Computed values

low-density amorphous InGaZnO4 (5.24 g/cm³), In atom (bonded to 6 O; 3.64 Å from the defect) at an O vacancy holding one H (charge -1; as H on metal; the missing O was bonded to 1 In, 2 Ga and 1 Zn; nearest metals Zn at 1.6 Å, In at 2.0 Å, Ga at 2.3 Å, In at 3.2 Å and Ga at 3.4 Å) by r2SCAN meta-GGA (remark: such values missed their lab check, which had only other elements; a learned potential made the glass; it may ionize in a larger cell; metals trap two of the electrons, and in HSE06 such forms are almost never as stable as charge +1) → QCC C_Q for In-115 269 MHz, η (EFG) 0.74